Computed values

Formula  Space group  Functional  Worst-axis ρ_0λ [×10⁻¹⁶ Ω m²]
tetragonal Fe2YbP2  #139  r2SCAN meta-GGA  16.6